Computed values

Task: estimate the r²SCAN molecular dynamics result for one impact of a neutral 15 eV Ar atom on slab of Si0.5Ge0.5(100)-(2×1) with one Cl at each end of every surface dimer (incident along the normal, on a line that passes 0.53 Å from Cl 2.0 Å above the top and 1.22 Å from Ge at the top, slab at 0 K, depths below the host's highest atom, negative above it) (remark: one trajectory, not a mean).
Answer: kinetic energy of the projectile (at 60.1 fs) 3.53 eV, kinetic energy of the projectile (at 74.8 fs) 3.43 eV, kinetic energy of the projectile (at 92.8 fs) 3.24 eV, kinetic energy of the projectile (at 107.8 fs) 3.42 eV, kinetic energy of the projectile (at 137.8 fs) 3.57 eV and kinetic energy of the projectile (at 152.8 fs) 3.58 eV

Q: What does r²SCAN molecular dynamics give for one impact of a neutral 25 eV He atom on bare W(100) (incident along the normal, on a line that passes 1.86 Å from W at the top and 1.91 Å from W at the top, slab at 0 K, depths below the host's highest atom, negative above it) (remark: one trajectory, not a mean)?
A: The kinetic energy of the projectile (at 0.4 fs) is 24.93 eV, the kinetic energy of the projectile (at 2.3 fs) is 24.78 eV, the kinetic energy of the projectile (at 4.1 fs) is 24.40 eV, the kinetic energy of the projectile (at 6 fs) is 23.62 eV, the kinetic energy of the projectile (at 8 fs) is 22.07 eV and the kinetic energy of the projectile (at 10 fs) is 19.53 eV.

Task: estimate the r²SCAN molecular dynamics result for one impact of a neutral 25 eV Ne atom on NH2- and NH-containing a-Si3N4 in a rearranged atomic configuration (incident along the normal, on a line that passes 1.12 Å from N 4.2 Å below the top and 0.41 Å from Si 5.2 Å below the top, slab at 0 K, depths below the host's highest atom, negative above it) (remark: one trajectory, not a mean; a learned potential made the glass).
Answer: kinetic energy of the projectile (at 26.4 fs) 19.95 eV, kinetic energy of the projectile (at 31.5 fs) 13.11 eV, kinetic energy of the projectile (at 36.5 fs) 8.48 eV, kinetic energy of the projectile (at 46.9 fs) 5.19 eV, kinetic energy of the projectile (at 73.9 fs) 4.23 eV and kinetic energy of the projectile (at 115.9 fs) 3.73 eV

Q: What does r²SCAN molecular dynamics give for one impact of a neutral 50 eV Ar atom on initially bare Si(100), with buckled dimers (p(2×2)), after adding 10.2 Cl per nm² (incident along the normal, aimed at a point 0.1 Å from the highest atom, which is Cl, on a line that passes 0.10 Å from Cl 1.0 Å above the top and 1.68 Å from Si at the top, slab at 0 K, depths below the host's highest atom, negative above it) (remark: one trajectory, not a mean)?
A: The kinetic energy of the projectile (at 0.8 fs) is 50.01 eV, the kinetic energy of the projectile (at 5 fs) is 49.89 eV, the kinetic energy of the projectile (at 9.2 fs) is 48.63 eV, the kinetic energy of the projectile (at 13.6 fs) is 40.65 eV, the kinetic energy of the projectile (at 18.9 fs) is 12.86 eV and the kinetic energy of the projectile (at 20.3 fs) is 7.27 eV.

Q: What does r²SCAN molecular dynamics give for one impact of a neutral 25 eV Ar atom on bare monoclinic HfO2(-111) (incident at 30° from the normal, on a line that passes 0.55 Å from Hf 1.2 Å below the top and 1.68 Å from O 0.6 Å below the top, slab at 0 K, depths below the host's highest atom, negative above it) (remark: one trajectory, not a mean)?
A: The kinetic energy of the projectile (at 1.2 fs) is 25.04 eV, the kinetic energy of the projectile (at 7.1 fs) is 25.04 eV, the kinetic energy of the projectile (at 13 fs) is 24.94 eV, the kinetic energy of the projectile (at 18.9 fs) is 24.06 eV, the kinetic energy of the projectile (at 24.9 fs) is 17.52 eV and the kinetic energy of the projectile (at 30.2 fs) is 3.42 eV.

Task: estimate the r²SCAN molecular dynamics result for one impact of a neutral 25 eV Xe atom on a-SiO2 with 1.4 free OH/nm² (incident along the normal, on a line that passes 0.34 Å from O 0.6 Å below the top and 1.46 Å from Si 1.2 Å below the top, slab at 0 K, at the moment of the greatest force on the projectile) (remark: the total energy wasn't well conserved; one trajectory, not a mean; a learned potential made the glass).
Answer: kinetic energy of the projectile 17.22 eV

Task: estimate the r²SCAN molecular dynamics result for one impact of a neutral 25 eV H atom on bare a-InGaZnO4 (incident along the normal, aimed at a point 0.1 Å from the highest In atom, on a line that passes 1.69 Å from O at the top and 0.10 Å from In 1.2 Å below the top, slab at 0 K, depths below the host's highest atom, negative above it) (remark: the pseudopotentials make the closest collision's repulsion too high; one trajectory, not a mean; a learned potential made the glass).
Answer: kinetic energy of the projectile (at 0.1 fs) 25.04 eV, kinetic energy of the projectile (at 1 fs) 25.08 eV, kinetic energy of the projectile (at 1.9 fs) 25.12 eV, kinetic energy of the projectile (at 2.9 fs) 24.42 eV, kinetic energy of the projectile (at 3.8 fs) 13.09 eV and kinetic energy of the projectile (at 4.4 fs) 0.38 eV

Q: What does r²SCAN molecular dynamics give for one impact of a neutral 35 eV Ar atom on Mo(110)-(2×1)-O, 0.5 ML O in threefold hollow sites (incident along the normal, aimed at a point 0.1 Å from the highest Mo atom, on a line that passes 1.77 Å from O 1.1 Å above the top and 1.78 Å from O 1.1 Å above the top, slab at 0 K, depths below the host's highest atom, negative above it) (remark: one trajectory, not a mean)?
A: The kinetic energy of the projectile (at 33.9 fs) is 8.88 eV, the kinetic energy of the projectile (at 43.3 fs) is 10.35 eV, the kinetic energy of the projectile (at 52.4 fs) is 10.64 eV, the kinetic energy of the projectile (at 61.5 fs) is 10.68 eV, the kinetic energy of the projectile (at 79.6 fs) is 10.71 eV and the kinetic energy of the projectile (at 88.6 fs) is 10.72 eV.

Q: What does r²SCAN molecular dynamics give for one impact of a neutral 50 eV Ar atom on uncovered Cu(111) substrate (incident along the normal, on a line that passes 1.39 Å from Cu at the top and 1.43 Å from Cu at the top, slab at 0 K, depths below the host's highest atom, negative above it) (remark: one trajectory, not a mean)?
A: The kinetic energy of the projectile (at 0.8 fs) is 50.03 eV, the kinetic energy of the projectile (at 5 fs) is 49.96 eV, the kinetic energy of the projectile (at 9.2 fs) is 49.58 eV, the kinetic energy of the projectile (at 13.4 fs) is 47.99 eV, the kinetic energy of the projectile (at 17.8 fs) is 42.16 eV and the kinetic energy of the projectile (at 22.7 fs) is 26.53 eV.

Task: estimate the r²SCAN molecular dynamics result for one impact of a neutral 5 eV H atom on bare TiN(100) (incident along the normal, on a line that passes 1.08 Å from N at the top and 1.12 Å from Ti 0.2 Å below the top, slab at 0 K, depths below the host's highest atom, negative above it) (remark: the total energy wasn't well conserved; one trajectory, not a mean; leaves out the loss to the electrons, which may be larger).
Answer: kinetic energy of the projectile (at 0.3 fs) 5.49 eV, kinetic energy of the projectile (at 2.2 fs) 5.84 eV, kinetic energy of the projectile (at 4.1 fs) 5.92 eV, kinetic energy of the projectile (at 6 fs) 4.20 eV, kinetic energy of the projectile (at 8.7 fs) 3.23 eV and kinetic energy of the projectile (at 11.2 fs) 2.92 eV

Task: estimate the r²SCAN molecular dynamics result for one impact of a neutral 50 eV Ar atom on bare a-Al2O3 (incident along the normal, on a line that passes 0.79 Å from O 0.6 Å below the top and 0.88 Å from Al 1.2 Å below the top, slab at 0 K, depths below the host's highest atom, negative above it) (remark: one trajectory, not a mean; a learned potential made the glass).
Answer: kinetic energy of the projectile (at 31.6 fs) 2.61 eV, kinetic energy of the projectile (at 52.6 fs) 1.22 eV, kinetic energy of the projectile (at 79.8 fs) 1.53 eV, kinetic energy of the projectile (at 101.3 fs) 2.02 eV, kinetic energy of the projectile (at 139.3 fs) 2.20 eV and kinetic energy of the projectile (at 157.9 fs) 2.19 eV